Calculations on an O atom (bonded to 1 In and 2 Ga; 2.76 Å from the defect) (the higher in coupling of 2 such) at an O vacancy holding two H (charge +2; as one H on metal and a hydroxyl; the missing O was bonded to 2 In, 1 Ga and 1 Zn; nearest metals Ga at 1.7 Å, Zn at 2.0 Å, In at 2.6 Å, In at 2.9 Å and Ga at 3.1 Å) in low-density amorphous structure of InGaZnO4 at 5.53 grams per cubic centimetre with LAK on r2SCAN geometries (remark: such values missed their lab check; a learned potential made the glass) yield a C_Q(¹⁷O) of 5.74 MHz.

Calculations on an O atom (bonded to 3 Ga at 1.86 to 1.93 Å) (the lower in coupling of 2 such) in indium gallium oxide (amorphous, 1 In per 5 Ga) (quenched sample no. 1, free of defects) with HSE06 on r2SCAN geometries (remark: such values missed their lab check; a learned potential made the glass) yield a C_Q(¹⁷O) of 5.73 MHz.

With HSE06 on r2SCAN geometries, we obtain for an O atom (bonded to 4 In at 2.11 to 2.37 Å) (the higher in coupling of 2 such) in amorphous In2O3 (defect-free, quenched sample 1) (remark: such values missed their lab check; a learned potential made the glass) a C_Q(¹⁷O) of 1.61 MHz.

With LAK on r2SCAN geometries, we obtain for an O atom (bonded to 4 Zn; 3.34 Å from the defect) at an O vacancy (charge 0; the missing O was bonded to 2 In and 2 Zn; nearest metals Zn at 1.6 Å, Zn at 1.8 Å, In at 1.9 Å, In at 2.8 Å and Zn at 2.9 Å) in indium zinc oxide (amorphous, 1 In per 3 Zn) (remark: such values missed their lab check; a learned potential made the glass; the sign means little, as η is near 1) a C_Q(¹⁷O) of 2.40 MHz.

Calculations on an O atom (neighbours Ga at 1.80 Å (which has 4 O), Zn at 1.89 Å (4 O), Zn at 1.93 Å (4 O); 3.23 Å from the defect) at interstitial H (charge -1; as H on metal; nearest metals Ga at 1.6 Å, Ga at 2.1 Å, Ga at 2.9 Å, Zn at 3.1 Å and Zn at 3.2 Å) in gallium zinc oxide (amorphous, 2 Ga per 1 Zn) with HSE06 on r2SCAN geometries (remark: such values missed their lab check; a learned potential made the glass; usually not the lowest form at this charge; includes a lasting rearrangement of the glass) yield a C_Q(¹⁷O) of 5.38 MHz and an electric field gradient asymmetry parameter of 0.38.

With r2SCAN with semicore states, we obtain for an O atom (bonded to 1 In and 2 Ga at 1.83 to 2.13 Å) in amorphous In-Ga oxide (In:Ga = 1:2) (defect-free, quenched sample 2) (remark: such values missed their lab check; a learned potential made the glass) a C_Q(¹⁷O) of 4.66 MHz.

Calculations on an O atom (bonded to 1 In and 2 Ga; 3.71 Å from the defect) at an O vacancy holding two H (charge +2; as one H on metal and a hydroxyl; the missing O was bonded to 1 In and 2 Ga; nearest metals In at 2.0 Å, Ga at 2.2 Å, Ga at 2.2 Å, Ga at 3.2 Å and In at 3.3 Å) in indium gallium oxide (amorphous, 1 In per 1 Ga) with LAK on r2SCAN geometries (remark: such values missed their lab check; a learned potential made the glass; the structure isn't a minimum in HSE06) yield a C_Q(¹⁷O) of 3.74 MHz.

Calculations on an O atom (bonded to 1 In, 2 Ga and 1 Zn at 1.89 to 2.17 Å) in amorphous indium gallium zinc oxide with an atomic ratio of In:Ga:Zn = 1:1:4 (quenched sample no. 3, free of defects) with HSE06 on r2SCAN geometries (remark: such values missed their lab check; a learned potential made the glass) yield a C_Q(¹⁷O) of 1.40 MHz.

Calculations on an O atom (bonded to 1 In, 1 Ga and 2 Zn at 1.89 to 2.33 Å) in amorphous indium gallium zinc oxide with an atomic ratio of In:Ga:Zn = 1:3:2 (quenched sample no. 2, free of defects) with r2SCAN with semicore states (remark: such values missed their lab check; a learned potential made the glass; the sign means little, as η is near 1) yield a C_Q(¹⁷O) of -3.73 MHz.

Calculations on an O atom (bonded to 4 In; 3.14 Å from the defect) at an O vacancy holding two H (charge 0; as two H on metals; the missing O was bonded to 4 In; nearest metals In at 2.1 Å, In at 2.2 Å, In at 2.3 Å, In at 2.3 Å and In at 3.4 Å) in amorphous In-Ga-Zn oxide (In:Ga:Zn = 10:1:1) with HSE06 on r2SCAN geometries (remark: such values missed their lab check; a learned potential made the glass) yield a C_Q(¹⁷O) of -1.85 MHz.

Calculations on an O atom (bonded to 2 In and 1 Ga; 3.58 Å from the defect) at interstitial H (charge -1; as H on metal; nearest metals Zn at 1.7 Å, Ga at 1.9 Å, Zn at 2.6 Å, Ga at 2.9 Å and In at 3.0 Å) in amorphous indium gallium zinc oxide with an atomic ratio of In:Ga:Zn = 1:2:1 with HSE06 on r2SCAN geometries (remark: such values missed their lab check; a learned potential made the glass; usually not the lowest form at this charge; includes a lasting rearrangement of the glass) yield a C_Q(¹⁷O) of 5.65 MHz.

With LAK on r2SCAN geometries, we obtain for an O atom (bonded to 4 Ga at 1.93 to 2.17 Å) in amorphous form of Ga2O3 (quenched sample no. 3, free of defects) (remark: such values missed their lab check; a learned potential made the glass) a C_Q(¹⁷O) of 3.27 MHz.

Calculations on an O atom (bonded to 3 In and 1 Ga at 1.95 to 2.31 Å) in amorphous indium gallium zinc oxide with an atomic ratio of In:Ga:Zn = 4:1:1 (quenched sample no. 2, free of defects) with r2SCAN meta-GGA (remark: such values missed their lab check; a learned potential made the glass) yield a C_Q(¹⁷O) of -1.94 MHz and an electric field gradient asymmetry parameter of 0.80.

Calculations on an O atom (bonded to 1 In and 3 Zn at 1.91 to 2.28 Å) in amorphous indium gallium zinc oxide with an atomic ratio of In:Ga:Zn = 3:1:1 (quenched sample no. 1, free of defects) with HSE06 on r2SCAN geometries (remark: such values missed their lab check; a learned potential made the glass; the sign means little, as η is near 1) yield a C_Q(¹⁷O) of 2.95 MHz.

With HSE06 on r2SCAN geometries, we obtain for an O atom (bonded to 3 In and 1 Zn at 2.01 to 2.23 Å) in amorphous indium gallium zinc oxide with an atomic ratio of In:Ga:Zn = 2:1:3 (quenched sample no. 1, free of defects) (remark: such values missed their lab check; a learned potential made the glass) a C_Q(¹⁷O) of -1.10 MHz.